Calculations on Bi substituting for Se in cinnabar-type HgSe in P3221 (1 in 12) with r2SCAN+D3(BJ) yield a lattice constant a of 4.339 Å, a lattice constant c of 9.875 Å, a mean dopant–neighbour distance over the 2 closest atoms of 2.754 Å and a relative variation of the volume per atom of 2.221 %.

Calculations on Sr4As2Te in Fd-3m, no. 227 with HSE06 hybrid DFT yield a lattice constant a of 13.26 Å.

Calculations on the point defect P_Te in CdCu2GeSe3Te in Cm, no. 8 (1 in 4) with r2SCAN meta-GGA yield a lattice constant a of 8.259 Å, a lattice parameter b of 8.210 Å, a lattice constant c of 6.962 Å, a mean dopant–neighbour distance over the 4 closest atoms of 2.317 Å and a relative variation of the volume per atom of -2.298 %.

With r2SCAN meta-GGA, we obtain for CuI2Br in P2_1/m, no. 11 a lattice constant a of 4.120 Å, a lattice parameter b of 12.12 Å, a lattice constant c of 5.379 Å, a density of 5.044 g/cc, a mean nearest-neighbour (NN) spacing of 2.505 Å and a conventional unit-cell parameter β of 103.2 deg.

Calculations on Cd2MgS3 in P3m1, no. 156 with r2SCAN meta-GGA yield a lattice constant a of 4.120 Å and a lattice constant c of 20.03 Å.

With DFT (PBEsol), we obtain for the point defect Mn_Ru (site 2 of 2) in Al5Ni2Ru3 in P2/m, no. 10 (16.7% Mn) a lattice constant a of 6.475 Å, a lattice parameter b of 3.011 Å, a lattice constant c of 6.466 Å, a mean dopant–neighbour distance over the 14 closest atoms of 2.718 Å and a relative variation of the volume per atom of -0.363 %.

Calculations on Ge2Si3C3 in Pm, no. 6 with r2SCAN meta-GGA yield a lattice constant a of 4.795 Å, a lattice parameter b of 3.130 Å and a lattice constant c of 6.940 Å.

Calculations on Au substituting for Rh (5-fold site) in La2Rh3ZnSi4 in P-4m2 (1 in 12) with r2SCAN meta-GGA yield a lattice constant a of 4.243 Å, a lattice constant c of 9.986 Å, a mean dopant–neighbour distance over the 5 closest atoms of 2.583 Å and a relative variation of the volume per atom of 0.774 %.